According to r2SCAN+rVV10, the SrMg₂Cl₆(0001) surface (P3̄1m) (remark: perhaps lowered by a distortion) has a surface energy of 0.40 J/m2.
According to r²SCAN, the (001) surface of SrLa3MgAlO8 (Amm2) has a surface energy of 1.08 J/m2.
According to r2SCAN+rVV10, the (102) surface of Al2GeS (I-42d) has a surface energy of 0.94 J/m2.
At the r²SCAN level, the HoNi₂Al₅(121) surface (Immm) (nonmagnetic calculation) shows a surface energy of 1.53 J/m2.
According to r²SCAN, the (0001) surface of Ca2Zn15Ga2 (R-3m) has a surface energy of 1.05 J/m2.
According to r²SCAN, the AgAu₃₁S₁₆(011̄5) surface (R3̄m) (remark: perhaps lowered by a distortion) has a surface energy of 0.48 J/m2.
At the r2SCAN+rVV10 level, the (102) surface of defect chalcopyrite HgGa2S4 (I-4) shows a surface energy of 0.66 J/m2.
According to r2SCAN+U, the wolframite-type magnesium molybdate(110) surface has a surface energy of 0.71 J/m2.
According to r²SCAN, the (103) surface of BaMgPF (P4/nmm) has a surface energy of 0.70 J/m2.
According to r²SCAN, the (110) surface of SnSiSe4 (I-4) has a surface energy of 0.37 J/m2.
At the r2SCAN+rVV10 level, the (111) surface of SrAl₄O₇ (strontium dialuminate) (C2/c) shows a surface energy of 1.40 J/m2.
At the r²SCAN level, the Ta₂Mn₃Ir(0001) surface (P6₃/mmc) shows a surface energy of 2.74 J/m2.
According to r²SCAN, the (010) surface of Mg3WN4 (Pmn21) has a surface energy of 1.23 J/m2.
According to r²SCAN, the La₇LuAg₈O₁₆(11̄2) surface (P1̄) has a surface energy of 0.58 J/m2.
According to r2SCAN+rVV10, the Pt₂Bi₃Sb(201̄) surface (P2₁) has a surface energy of 0.98 J/m2.
According to r²SCAN, the MgCr₂Se₄(310) surface (Fd3̄m) (remark: may be polar) has a surface energy of 0.74 J/m2.
At the r²SCAN level, the Ca₃HgTi₈F₄₀(120) surface (Cm) shows a surface energy of 0.24 J/m2.
According to r²SCAN, the (100) surface of V2FeGe (P42/mmc) has a surface energy of 2.15 J/m2.
According to r²SCAN, the (100) surface of Bi3GaTa12O36 (Cm) has a surface energy of 0.70 J/m2.
At the r²SCAN level, the CuMg₂GaSe₄(101) surface (I4̄2m) shows a surface energy of 0.54 J/m2.
At the r2SCAN+rVV10 level, the Cu₂ZnIn₂S₅(111) surface (C222₁) (remark: may be polar) shows a surface energy of 0.74 J/m2.
At the r2SCAN+rVV10 level, the (111) surface of Ta3Sn (Pm-3n) shows a surface energy of 2.44 J/m2.
According to PBEsol, the (110) surface of Cr3GeN (P-421m) has a surface energy of 2.00 J/m2.
At the r2SCAN+rVV10 level, the Sc₄SbS₂(131) surface (Cmcm) shows a surface energy of 1.16 J/m2.
At the r²SCAN level, the (100) surface of Cu2InAlSeS3 (P1) shows a surface energy of 0.50 J/m2.
At the r²SCAN level, the AuGe₂Si₂₁O₄₈(100) surface (C2) (remark: may be polar) shows a surface energy of 1.64 J/m2.
According to r2SCAN+rVV10, the AgCuIn₂Sn₂S₈(110) surface (Imm2) (remark: may be polar) has a surface energy of 0.59 J/m2.
At the r²SCAN level, the (110) surface of Ti3InB (Pm-3m) shows a surface energy of 2.37 J/m2.
At the r2SCAN+rVV10 level, the Hf₇WN₈(311) surface (Fm3̄m) shows a surface energy of 2.40 J/m2.
At the r2SCAN+rVV10 level, the Li₂In₂GeSe₆(201) surface (Cc) shows a surface energy of 0.45 J/m2.
According to PBEsol, the (110) surface of Ba2PdGe3 (Fmmm) has a surface energy of 0.71 J/m2.
At the r2SCAN+rVV10 level, the BaBiBS₄(001) surface (C2/m) shows a surface energy of 0.30 J/m2.